DFT results

At the MACE-MPA-0 (machine-learned potential) level, PtHf4Si3 (Pm) shows an E_f of -0.89 eV per atom.

Measurements on SiC (F-43m) find a smallest direct gap of 6.0 eV (cubic, 300 K). According to PBEsol, 3C-SiC (F-43m) has a theoretical direct band gap of 4.439 eV.